Calculated properties

| Compound | Symmetry | System | Functional | Remark | Result |
|---|---|---|---|---|---|
| MgCuPI | Pmm2 | Te substituting for P, 25% Te | DFT (LDA) | doubtful | electronic density of states near the Fermi level (within about 0.4 eV) 0.286 states/eV per atom |
| PtCu3Sn4 | P2/m, #10 | - | DFT (LDA) | - | electronic density of states near the Fermi level (within about 0.4 eV) 0.371 states/eV per atom |
| HfC | I4/mmm, #139 | S-on-C substitution (S_{C}), under +0.5% of biaxial strain in the (001) plane, 1 in 16 | DFT-PBEsol | - | electronic density of states near the Fermi level (within about 0.4 eV) 0.173 states/eV per atom |
| Li2Mg4PtNi | R-3m, #166 | neutral Pt-on-Mg antisite defect (Pt_{Mg}) (next to 4 Li, 1 Ni and 3 Pt), 32-atom cell | DFT-PBE | - | electronic density of states near the Fermi level (within about 0.4 eV) 0.412 states/eV per atom |
| Si13C3 | Pm, #6 | - | GFN1-xTB (tight binding) | - | electronic density of states near the Fermi level (within about 0.4 eV) 0.099 states/eV per atom |
| ZrTi2 | P-6m2 | - | DFT-PBEsol | - | electronic density of states near the Fermi level (within about 0.4 eV) 1.182 states/eV per atom |
| FeCoPtNi | Pmmm, #47 | - | DFT-PBEsol | - | electronic density of states near the Fermi level (within about 0.4 eV) 0.840 states/eV per atom; near-E_F spin polarization -39.79 %; G_H 115.4 GPa; modulus of elasticity (Hill average) 296.8 GPa; largest atomic spin magnetic moment 2.844 μ_B; isotropic Poisson ratio (VRH) 0.286 |
| TaSiC2 | R3m, #160 | - | DFT (LDA) | - | electronic density of states near the Fermi level (within about 0.4 eV) 0.350 states/eV per atom |
| Ca2Cu6P5 | I4/mmm, #139 | Te-on-P substitution (Te_{P}) (site 1 of 3), 10% Te | DFT-r2SCAN | - | electronic density of states near the Fermi level (within about 0.4 eV) 0.312 states/eV per atom |
| GeSi3C3Sn | P3m1 | Ga substituting for Ge, 1 in 4 | DFT-PBE | doubtful | electronic density of states near the Fermi level (within about 0.4 eV) 0.137 states/eV per atom |
| Zr3Ta2C5 | C2/m, #12 | Ti-on-Zr substitution (Ti_{Zr}) (site 2 of 2), 1 in 9 | DFT-PBEsol | doubtful | electronic density of states near the Fermi level (within about 0.4 eV) 0.280 states/eV per atom |
| TaW3S7Se | P3m1 | - | rev-vdW-DF2 | - | electronic density of states near the Fermi level (within about 0.4 eV) 0.189 states/eV per atom |